Computed values

| Compound | Space group | Case | Functional | Remark | Result | lab value |
|---|---|---|---|---|---|---|
| Zn3SnHg2S6 | P1 | - | DFT-PBEsol | - | CBM effective mass 0.31 m₀ | - |
| UFe4B | P6/mmm, #191 | - | DFT-PBEsol | doubtful | cell volume per atom 11.5 Å³/atom | - |
| Sr2NiAg | P63/mmc | - | r2SCAN+rVV10 | - | cell volume per atom 32.3 Å³/atom | - |
| PtSSe | P3m1, #156 | - | rev-vdW-DF2 | - | cell volume per atom 19.3 Å³/atom | - |
| paraelectric thiourea (CH4N2S) | - | pressure: 6 GPa | SG4 | doubtful | hole effective mass (harmonic mean over directions) 0.987 m₀ | - |
| LiZn2GaS4 | I-42m | -0.8% biaxial strain in the (100) plane | B1WC | - | theoretical band-gap energy 3.56 eV | - |
| RaBi2O6 | P-31m, #162 | constrained to the RaSb2O6 lattice | r2SCANh | - | theoretical band-gap energy 3.20 eV | - |
| Pb3ZnSe2Te2 | Pmm2, #25 | - | PET-OMAD-S (machine-learned potential) | without LO-TO splitting | highest phonon wavenumber at q = 0 (without LO–TO splitting) 187 1/cm | - |
| Zr3GeO8 | I-42m | at 1.5 GPa | hybrid DFT (HSE06) | - | CBM effective mass 1.21 m₀ | - |
| PO2 | P21/c | - | HSE06+D3(BJ) | - | theoretical smallest direct gap 6.298 eV | - |
| LaPtSi2 | Cmcm | - | HSE12s | - | cell volume per atom 19.5 Å³/atom | - |
| Sc2TiLaO6 | R3, #146 | - | MACE-MPA-0 (machine-learned potential) | without LO-TO splitting | highest phonon wavenumber at q = 0 (without LO–TO splitting) 576 1/cm | - |
| Sb2O3 | P63mc, #186 | pressure: 4 GPa | hybrid DFT (HSE06) | - | unit-cell parameter a 7.355 Å; c-axis lattice parameter 5.629 Å; calculated density 7.343 g cm⁻³; mean distance to the closest neighbouring atom 2.068 Å; shortest Sb–neighbor distance in the first coordination shell 1.979 Å; d_max from Sb to its first coordination shell 2.180 Å | Sb2O3 (valentinite, Pccn) at ambient pressure: density 5.7 g/cm³ |
| TiFe2Si3 | Cmmm, #65 | - | hybrid DFT (HSE06) | - | electronic DOS in a window of about ±0.2 eV centered on the Fermi energy 0.389 states/eV per atom | - |
| BeAg2SiTe3S | P1 | - | rSCAN | - | ΔH_f -0.29 eV/atom | - |
| CoCu | P-3m1, #164 | - | PBEsol+SOC | - | magnetization M 0.79 μ_B/atom | - |